DFT results

C8H7BrO2 in P-1, at 2 GPa
functional: HSE06+D3(BJ)
remark: doubtful
hole mass (harmonic mean over directions): 2.286 m_e